Simulation summary

UPt in Cmcm by HSE06 (remark: doubtful: this method may have relaxed the cell to another structure than the given one) → magnetic moment per atom 0.66 μ_B/atom [experiment: saturation moment per atom = 0.113 μB (CrB type)]
LaZrCu(001) surface in Cmcm, d_slab = 9.9 Å by r2SCAN → mean distance to the closest neighbouring atom 2.808 Å, slab thickness d between the centres of the outermost atoms 7.716 Å, shortest nearest-neighbor distance 2.727 Å
MoNi5 in P-62m, (10-10) surface, 11.3 Å film by HSE06 (remark: doubtful: it includes the strain energy of another functional's geometry) → surface energy σ 2.42 J/m^2
MnPd5As in P4/mmm by r2SCAN → density of states N(E) averaged over approximately E_F ± 0.4 eV 0.307 states/eV per atom, spin polarization P close to the Fermi level 24.96 %, maximum spin magnetic moment on a single atom 4.346 μ_B
RuNiCuAl2(110) surface in I4mm, d_slab = 8.4 Å by HISS → density of states N(E) averaged over approximately E_F ± 0.2 eV 0.287 states/eV per atom
La2Rh3CuGa4 in P-4m2 by PET-MAD-S 1.6 (machine-learned potential) → enthalpy of formation -0.78 eV per atom
MnNi6Zn in P4/mmm by SOGGA → density of states N(E) averaged over approximately E_F ± 0.4 eV 1.197 states/eV per atom, spin polarization P close to the Fermi level -4.39 %, maximum spin magnetic moment on a single atom 2.959 μ_B
HfZrSe4 in Pc by r2SCAN → D_calc 7.026 g/cc, mean distance to the closest neighbouring atom 2.647 Å, lattice parameter along the a axis 6.470 Å, unit cell dimension b 6.388 Å, unit-cell edge length c 6.697 Å, β (conventional cell) 90.21 degrees